{"compound": "formation of CH4* and Al* from Al(CH3)* and H* on Rh(111)", "method": "optB88-vdW//rev-vdW-DF2", "remark": "the same calculation in rev-vdW-DF2 missed its lab check", "ΔE‡ from the separately adsorbed reactants [eV]": 1.64}
{"compound": "the reaction Zn(C2H5)2Cl* + RuCl3* → Ru(C2H5)Cl3* + Zn(C2H5)Cl* on Ru(0001)", "method": "RPBE//rev-vdW-DF2", "remark": "only an estimate, as no saddle converged; a reactant or product has no intact minimum", "ΔE‡ from the separately adsorbed reactants [eV]": 0.07}
{"compound": "IrF6* + Zn* → IrF5* + ZnF* step on the (111) surface of Ir", "method": "RPBE//rev-vdW-DF2", "ΔE‡ from the separately adsorbed reactants [eV]": 0.31}
{"compound": "the reaction MoO2(CH3)F* + H* → MoO2F* + CH4* on Mo(110)", "method": "RPBE//rev-vdW-DF2", "remark": "the saddle is only one stage's, and another may be higher; DFT didn't follow the whole path", "ΔE‡ from the separately adsorbed reactants [eV]": 0.54}